Computed values

Calculations on Se-site S in free-standing 2H-WSe2 single layer with rev-vdW-DF2 (remark: not checked against measurements) yield a formation energy when neutral (from α-S and solid Se) of -0.50 eV.
Calculations on an adsorbed S atom on an isolated MoS2 monolayer (2H polytype) with both in-plane lattice constants expanded by 2% with r2SCAN+rVV10 (remark: not checked against measurements) yield a neutral-defect formation energy with μ_S from α-S of 1.01 eV, a neutral defect formation energy (Mo-rich) of 2.38 eV and a neutral defect formation energy (S-rich) of 1.01 eV.
Calculations on substitutional sulfur on the tungsten sublattice of a suspended 2H-WS2 monolayer at 2% compressive biaxial strain with HSE06 (remark: not checked against measurements) yield a formation energy when neutral (from α-S and bcc W) of 7.43 eV, a neutral defect formation energy (W-rich) of 8.78 eV and a neutral defect formation energy (S-rich) of 4.73 eV.